First-principles data

HSE06 on r2SCAN geometries predicts that an O atom (bonded to 1 In, 2 Ga and 1 Zn; 3.33 Å from the defect) at interstitial H (charge -1; as H on metal; nearest metals In at 1.8 Å, Ga at 3.0 Å, Ga at 3.0 Å, In at 3.0 Å and Zn at 3.1 Å) in low-density a-InGaZnO4 (ρ = 4.75 g/cm³) (remark: such values missed their lab check; a learned potential made the glass; usually not the lowest form at this charge) has a quadrupole coupling C_Q of ¹⁷O of -3.47 MHz.